First-principles data

PET-OMAD-S (machine-learned potential) run on L12 In₃Y(111), film thickness 10.5 Å finished: γ_surf = 0.77 J m⁻²
PET-MAD-S 1.6 (machine-learned potential) run on Mg4S2SeTe (P3m1), (11-20) surface, 10.5 Å film finished: γ_surf = 0.43 J m⁻²
PET-MAD-S 1.6 (machine-learned potential) run on monoclinic GeSiTiZr(010) (#11), film thickness 5.6 Å finished: γ_surf = 1.80 J m⁻²
PET-OMAD-S (machine-learned potential) run on fluorite CdF₂(110) (#225), film thickness 5.8 Å finished: γ_surf = 0.64 J m⁻²
LDA run on tetragonal NbS₂(100) (#136), film thickness 12.0 Å (remark: doubtful: it includes the strain energy of another functional's geometry) finished: γ_surf = 0.74 J m⁻²
PBEsol run on rhombohedral CuLaO₃(11-20) (#167), film thickness 5.5 Å finished: γ_surf = 0.88 J m⁻²
SCAN run on wurtzite BP (P63mc), (10-10) surface, 11.0 Å film (remark: doubtful: it includes the strain energy of another functional's geometry) finished: γ_surf = 1.63 J m⁻²
r2SCAN run on tetragonal SbSe₃(100) (#123), film thickness 8.7 Å (remark: doubtful: it includes the strain energy of another functional's geometry) finished: γ_surf = 0.06 J m⁻²